Calculated properties

When the gas-phase protolysis Rh(CH2CHCH2)3 + HBr → Rh(CH2CHCH2)2Br + CH3CHCH2 is calculated with PBE0-D3(BJ)//ωB97X-D3(BJ) (remark: the same calculation in ωB97M-V missed its lab check on transition metals' reaction enthalpies), the enthalpy change of the reaction at 298 K is -66.0 kJ/mol.
When La-site Sb in A-lanthana (spin-polarized, total moment 0 μB at charge state +2 and 1 μB at charge state +1, not the lowest-energy structure but a metastable one at charge state +1) is calculated with DD-r2SCAN (remark: one charge is never the lowest (negative U); one vibration describes it poorly; such barriers missed their lab check, and real ones can be far lower), the E_b (Marcus), electron capture, q = +2 is 0.00 eV.
When near-interface N_O in an a-HfO2/a-SiO2 stack (a-HfO2 side, 1.3 Å from interface 1, site with 3 Hf nearest neighbors) is calculated with TASK (remark: one site in one model; includes a wider rearrangement of the stack; not converged with the cell's size; an unsure charge correction; the same calculation in HSE06 missed its lab check), the trap energy E_T − E_V for the +5/+2 transition, with respect to the a-HfO2 valence band is 1.00 eV.
When Sn_Ga-F complex near the a-Al2O3/a-InGaZnO4 interface (z = 0.6 Å into amorphous InGaZnO4, with z = 0 at interface 1) is calculated with HISS (remark: one site in one model; one charge is only metastable; the glass itself may hold the carrier; the passivant doesn't stay bonded at the defect; includes a wider rearrangement of the stack; its depth differs with its charge; the same calculation in HSE06 missed its lab check), the trap energy E_T − E_V for the +1/0 transition, with respect to the a-InGaZnO4 valence band is -0.40 eV.
We ran r2SCAN on interstitial B at the coincidence interface of Si-terminated CoSi2(111) with N-terminated wurtzite AlN(000-1) (most energetically favourable site, 1 impurity atom per 1.10 nm², cell matching 9:13, misorientation 13.9°, strain on AlN 0.7%/0.7%) (remark: an idealized interface, with no sites tried inside the AlN) and found that its nearest N neighbor distance of the B solute is 1.60 angstrom, its nearest Co neighbor distance of the B solute is 2.03 angstrom, its nearest Si neighbor distance of the B solute is 2.05 angstrom, its Bader partial charge of the B impurity atom is -0.21 e and its volume of the Voronoi polyhedron around the B solute is 9.6 Å³.
We ran harmonic transition-state theory on rev-vdW-DF2 on the surface reaction Al(CH2CHCH2)(CH3)_ads → Al(CH2CHCH2)_ads + CH3_ads on NiAl(100), Al termination (remark: this method missed its lab check on barriers) and found that its log10 of the forward rate constant in s⁻¹ at 200 °C is 8.1, its log10 of the forward rate constant in s⁻¹ at 300 °C is 8.8, its log10 of the forward rate constant in s⁻¹ at 400 °C is 9.3 and its log10 of the site-normalized backward rate constant in s⁻¹ at unit coverages, 300 °C is 5.1.
We ran PBEsol on Si diffusion along the coincidence interface of Rh(111) with β-Si3N4(0001) (matched at 25:3 surface cells, rotated by 30°, Si3N4 strained by 2% and 2%) (remark: the same calculation in r2SCAN missed its lab check; an idealized interface) and found that its ΔE for moving the solute from its most stable bulk Rh site to the segregation site (negative = downhill) is -0.86 eV.
We ran r2SCAN-D4//ωB97X-D3(BJ) on the gas-phase dissociative electron attachment e⁻ + BMe2(dmae) → BMe(dmae)⁻ (rearranged) + CH3 (dmae: 2-dimethylaminoethoxo) (remark: not checked against measurements) and found that its thermochemical onset at 0 K is 4.14 eV.
When V_O near the interface of amorphous Al2O3 deposited on monolayer WSe2 (a-Al2O3 side, 1.7 Å from interface 1, site with 3 Al nearest neighbors) is calculated with HSE06+D3(BJ) (remark: one site in one model; this method missed its lab check), the a_iso (27Al, atom with the most spin, q = +1) is 343.8 MHz.
We ran DD-r2SCAN on Al on Si's site next to C on Si's site in 3C-SiC (space group F-43m) (in its lowest form at each charge) (remark: not checked against measurements) and found that its transition level ε(0/1−) measured from the VBM is 0.63 eV, its pressure coefficient of the (0/-1) charge transition level with respect to the valence band edge is 0 meV/GPa and its pressure coefficient of the (0/-1) transition level relative to the conduction band, as depth below the CBM is -2 meV/GPa.
When the decomposition of surface-bound SiH2Cl2 to surface-bound SiH2Cl and Cl on Si-terminated IrSi(011) (b < a < c) bearing an F precoverage of 5.1 per nm² (periodic surface cell of 1.57 square nanometres) is calculated with optB88-vdW//rev-vdW-DF2 (remark: not checked against measurements; it may split as it lands), the reaction energy at infinite separation of the adsorbed species is -0.30 eV.
When the gas-phase reaction GeCl3I + HI → GeCl2I2 + HCl is calculated with PBE0-D3(BJ)//ωB97X-D3(BJ), the enthalpy change of the reaction at 298 K is -12.0 kJ/mol.
We ran r2SCAN+rVV10 on a gain peak (mostly the umbrella of CH3 bonded to Ga) in the infrared difference spectrum (after less before, reacting groups only, field normal to the surface, 20 cm-1 line width) of the step O-GaMe2* + H2O → O-GaMe(OH)* + CH4 (earlier: GaMe3 binds at O-H and loses Me as CH4) on amorphous InGaZnO4 with 6.9 OH per nm² (1.2 nm² cell) (remark: such values missed their lab check in r2SCAN+rVV10; one small patch, and a learned potential made the glass; the product may have lower forms) and found that its harmonic frequency is 1230 cm⁻¹.
When aqueous Si-N scission with the HF/H3O⁺ pair as the etchant (SiF3-N(CH3)SiH3 cluster for SiCN) (associative reaction path, 1 M etchant as a preformed complex, 3 added explicit waters) is calculated with LC-ωPBE-D3(BJ)/SMD//B3LYP-D4 (remark: this method missed its lab check; rough, as its top isn't a saddle; ωB97M-V's Si-N barriers are far below those from measured etch rates), the ΔG‡(25 °C, largest rise from reactants or any earlier minimum, incl. off-path) is 57.4 kJ/mol and the decadic logarithm of the Eyring–Polanyi rate per bond in s⁻¹ at 25 °C with the pre-formed etchant complex at 1 mol dm⁻³ is 2.7.
We ran r2SCAN on a free-standing 0.96 nm diameter [100] nanowire of OsAl (space group Pm-3m) (16 atoms per repeat, as Al8Os8) (remark: this method missed its lab check on elements' work functions; partly reconstructed from the ideal cut) and found that its work function is 4.21 eV.
When the ligand transfer F* + B(CH3)3 → CH3* + BF(CH3)2, which hands CH3 to a top Si atom (originally bonded to 3 O and 1 F) on α-cristobalite SiO2(101) at a surface fluorine density of 4.9 nm⁻² (in-plane supercell area: 1.63 nm2) is calculated with r2SCAN+rVV10, the r(C–Si) for the newly formed bond, product is 1.83 angstrom.